{"compound": "m-HfO2", "system": "tantalum diffusing interstitially, path: the lowest for long-range travel along one line, charge +2", "method": "GGA-PBEsol", "remark": "not checked against measurements", "migration barrier [eV]": 2.62}
{"compound": "InGaZnO4 in the amorphous phase", "system": "O vacancy holding one H (charge 0; as H on metal; the missing O was bonded to 1 In, 1 Ga and 1 Zn; nearest metals Ga at 1.6 Å, In at 1.8 Å, Ga at 2.6 Å, Ga at 3.5 Å and Ga at 3.6 Å)", "method": "LAK on r2SCAN geometries", "remark": "not checked against measurements; a learned potential made the glass; the structure isn't a minimum in HSE06; this form is never the stable one in HSE06", "standard deviation of the whole ESR pattern from In, Ga and H hyperfine splittings [mT]": 218.5, "standard deviation of the whole ESR pattern from In, Ga and H hyperfine splittings (without the nucleus that adds most) [mT]": 11.9, "participation ratio of the spin (as a share of a cell of about 170 atoms)": 0.047}